Simulation summary

wurtzite boron phosphide(112̄0) surface, 6.3 Å thick | r2SCAN meta-GGA | conduction band minimum below the vacuum level 4.28 eV
tungsten disulfide, point defect v_W× in a sheet, 36-atom host supercell | DFT (PBE) | conduction band minimum below the vacuum level 5.36 eV
wolframite-type scandium niobate(001) surface (P2/c), 10.1 Å thick | r2SCAN+rVV10 | conduction band minimum below the vacuum level 3.57 eV
Sn₂AsBr (Pmn2₁), free-standing 2D crystal, layer number N = 1 | SCAN | conduction band minimum below the vacuum level 4.63 eV
magnesium silicon phosphide(010) surface (Pna2₁), 8.1 Å thick | DFT (PBEsol) | conduction band minimum below the vacuum level 4.07 eV
hafnium silicon telluride(100) surface (P4/nmm), 5.5 Å thick | r2SCAN meta-GGA | conduction band minimum below the vacuum level 4.40 eV
HfSe2 (P21/c), (001) surface, 9.9 Å film | RPBE | conduction band minimum below the vacuum level 4.14 eV
Ge₃S₅Se, free-standing 2D crystal | revPBE (remark: doubtful) | conduction band minimum below the vacuum level 5.47 eV
Al₆P₃Sb₂As(100) surface (C2), 18.4 Å thick | DFT (PBE) | conduction band minimum below the vacuum level 4.40 eV
AlGaInAs₃(112̄0) surface (P3m1), 4.1 Å thick | DFT (PBE) | conduction band minimum below the vacuum level 3.42 eV
CdMg₅O₆(100) surface (C2/m), 13.9 Å thick | r2SCAN meta-GGA | conduction band minimum below the vacuum level 3.02 eV
ordered Ga₀.₅Al₀.₅Sb(112̄0) surface (R3m), 6.6 Å thick | HSE06 hybrid DFT | conduction band minimum below the vacuum level 4.55 eV